Ba10HgPtV6O24 in P-6 by r2SCAN+U => magnetic moment 0.00 μB per atom
TiSeI in P21/c by r2SCAN+rVV10 (remark: the magnetic order is undecided) => magnetic moment 0.33 μB per atom
ZnTcO3 in R3c by DFT-r2SCAN => magnetic moment 0.00 μB per atom
BaSnSeS2 in Pnma by HSE06+D3 => magnetic moment 0.00 μB per atom
Hg2SbOF6 in Fd-3m by r2SCAN+rVV10 => magnetic moment 0.00 μB per atom
Ag4NiCo2MnO8 in P2/m by r2SCAN+U (remark: the magnetic order is undecided) => magnetic moment 0.06 μB per atom
Pd2Be3Si in R-3m by DFT-r2SCAN => magnetic moment 0.00 μB per atom
ZnGe2Se in R3m by r2SCAN+rVV10 => magnetic moment 0.00 μB per atom
hollandite-type KV4O8 by DFT-HSE06 => magnetic moment 0.38 μB per atom
SrCuZn2 in Cmcm by DFT-r2SCAN => magnetic moment 0.00 μB per atom
ZnNiPt2O6 in Cmmm by r2SCAN+U => magnetic moment 0.00 μB per atom
Pd2P2O7 in C2/c by DFT-r2SCAN => magnetic moment 0.00 μB per atom
bixbyite La2O3 by DFT-HSE06 => magnetic moment 0.00 μB per atom
TiRuRhAl in F-43m by DFT-r2SCAN => magnetic moment 0.00 μB per atom
SrZn3Al2 in P6/mmm by DFT-r2SCAN => magnetic moment 0.00 μB per atom
rock-salt LiCl by DFT-r2SCAN => magnetic moment 0.00 μB per atom